| compound | case | functional | remark | ¹⁷O quadrupolar coupling constant C_Q [MHz] |
|---|---|---|---|---|
| In-Ga-O in the amorphous phase (In:Ga at. ratio 1:1) | O atom (bonded to 2 In and 1 Ga at 1.87 to 2.19 Å), defect-free, melt-quenched sample 7 | r²SCAN with semicore states | such values missed their lab check; a learned potential made the glass | 4.77 |
| In-Zn-O in the amorphous phase (In:Zn at. ratio 5:1) | O atom (bonded to 4 In; 3.49 Å from the defect) at an O vacancy (charge 0; the missing O was bonded to 3 In; nearest metals In at 2.3 Å, In at 2.3 Å, In at 2.4 Å, In at 2.8 Å and In at 3.2 Å) | LAK on r²SCAN geometries | such values missed their lab check; a learned potential made the glass | 1.67 |